Computed values

Task: estimate the LAK with a full core hole on r2SCAN geometries result for an O atom (neighbours Zn at 1.89 Å (which has 4 O), Ga at 1.97 Å (4 O), In at 2.37 Å (6 O), In at 2.37 Å (6 O); 1.89 Å from the defect) at an O vacancy (charge 0; the missing O was bonded to 1 In and 2 Ga; nearest metals Ga at 1.6 Å, Ga at 1.8 Å, In at 2.3 Å, Zn at 2.9 Å and Zn at 3.0 Å) in a-InGaZnO4 (remark: such values missed their lab check; a learned potential made the glass).
Answer: oxygen K-edge absorption threshold shift ΔE relative to the same atom in the absence of the defect -0.51 eV and O K-edge XAS centroid shift vs. the same atom in the defect-free structure -0.18 eV